DFT results

In7Sn2 (P-31m) (+1.6% biaxial strain in the (11-20) plane) was studied in PET-OMat-S (machine-learned potential), where its ΔE vs. the undeformed cell equals 0.071 meV atom⁻¹ and its mean in-plane stress σ∥ (positive = tensile) equals 0.199 GPa.